First-principles data

Task: estimate the ωB97M-V/C-PCM//B3LYP-D4 result for the aqueous cleavage of the In-O bond of In(OH)2(H2O)-OIn(OH)2(H2O) (a cluster model of In2O3) by oxalic acid (3 further explicit waters, etchant at 1 mol/L, a path on which the metal first binds the new group) (remark: this method missed its lab check; rough, as its top isn't a saddle; the metal has fewer neighbors than in many solids, so may react far more easily than its film; the metal may hold too few waters; ωB97M-V's barriers on metals are below measured ones; forms with a further bridge, which can be much lower, were left out).
Answer: maximum Gibbs energy rise from the reactants or any minimum to a later transition state at 25 °C 72.2 kJ/mol and log10 of the Eyring rate constant per bond (s⁻¹) at 25 °C and 1 M etchant 0.2

Q: What does CCSD(T)//ωB97X-D3(BJ) give for the gas-phase ion-pair formation e⁻ + AlFI2 → AlI2⁺ + F⁻ + e⁻ (remark: not checked against measurements)?
A: The thermochemical threshold at 0 K is 10.32 eV.

Q: What does DFT-PBEsol give for perovskite SrTiO3 with 3 Ba for Sr in 4 formula units (lowest arrangement found, stress-free, space group Pm, pseudocubic axes a ≤ b ≤ c) (remark: the same calculation in PBEsol on the r2SCAN+rVV10 structure missed its lab check; a lower form of the perovskite cell exists)?
A: The ε∞ along a is 6.12, the relative permittivity at optical frequencies for E ∥ b is 6.04 and the ε∞ (E ∥ c) is 6.04.

Task: estimate the ωB97M-V//r2SCAN+rVV10 result for ZnEt2 adsorbed on bare wurtzite ZnO(10-10) (coverage 0.54 per nm², reacted: split into ZnC2H5 (on O) and C2H5 (on Zn), 1 Zn-C bond opened) (remark: not checked against measurements; other products may be lower).
Answer: reactive adsorption energy E_ads vs. gas-phase adsorbate (more negative = stronger binding) -1.80 eV

Q: What does B2GP-PLYP-D3(BJ)//ωB97X-D3(BJ) give for the gas-phase electron-impact dissociative ionization TiClBr2 + e⁻ → Br⁺ + TiClBr + 2e⁻ (remark: not checked against measurements)?
A: The thermochemical threshold at 0 K is 15.49 eV.

Q: What does PBE0-D3(BJ)//ωB97X-D3(BJ) give for electron-impact dissociative attachment of GeCl3(OAc) gas forming GeCl2(OAc) and Cl⁻ (remark: not checked against measurements)?
A: The thermochemical threshold at 0 K is 0.18 eV.

Task: estimate the ωB97M-V//ωB97X-D3(BJ) result for the gas-phase dissociative electron attachment e⁻ + IrCp(CO)(PMe3) → IrCp(CO)⁻ + PMe3 (remark: not checked against measurements).
Answer: thermochemical threshold at 0 K 1.55 eV

Q: What does hybrid DFT (HSE06) give for interstitial Co in α-Al2O3 in R-3c (net spin 3 μB at charge +2 and 2 μB at charge +1) (remark: such energies were too low in their lab check)?
A: The classical (Franck-Condon) emission energy for radiative electron capture at charge +2 is 3.29 eV, the vertical optical transition energy for electron ionization at q = +1 is 5.78 eV, the vertical emission energy for radiative hole capture at charge state +1 is 2.33 eV and the vertical optical ionization energy, hole to the valence band, initial charge state +2 is 4.83 eV.